Simulation summary

At the r²SCAN level, sulfur diffusing interstitially in Ru (P6$_{3}$/mmc, #194) ((001) in-plane diffusion, highest-lying saddle configuration, sulfur neighboured by 7 Ru) shows a nearest S–Ru separation of 2.03 Å, a distance from S to the nearest ideal Ru lattice site of 1.50 Å and a sulfur hopping distance of 1.61 Å.